At the HSE06 hybrid DFT level, Be on C's site next to P on C's site in C [Fd-3m] shows a binding energy E_b (Fermi level at the valence band maximum, energy cost of separating the pair) of 1.61 eV, a binding energy E_b (Fermi level in the middle of the gap, energy cost of separating the pair) of 2.04 eV, a binding energy E_b (Fermi level at the conduction band minimum, energy cost of separating the pair) of 1.56 eV and a binding energy E_b (neutral pair from neutral constituents, energy cost of separating the pair) of 5.32 eV.
According to PBE0, a B–H defect pair (B_Al–H_i) in wurtzite aluminum nitride [P63mc] has a binding energy E_b (B_Al^{×} + H_i^{•} -> (B_Al–H_i)^{•}, energy cost of separating the pair) of 1.53 eV and a binding energy E_b (B_Al^{×} + H_i′ -> (B_Al–H_i)′, energy cost of separating the pair) of 0.12 eV.
According to HSE06 hybrid DFT, S on O's site next to Sc on Hf's site in monoclinic HfO2 [P21/c] (remark: S_O–Sc_Hf(+5) may not be converged; the host may rearrange around S_O(+6); S_O(+6) may not be converged; a level of S_O–Sc_Hf may be missing) has a binding energy E_b (S_O^{••••••} + Sc_Hf′ -> (S_O–Sc_Hf)^{•••••}, energy cost of separating the pair) of 2.05 eV.
According to HSE06 hybrid DFT, an Al–C defect pair (Al_B–C_N) in h-boron nitride (remark: some electrons of Al_B(-2) may be the host's own) has a binding energy E_b (Fermi level at the conduction band minimum, energy cost of separating the pair) of -1.09 eV.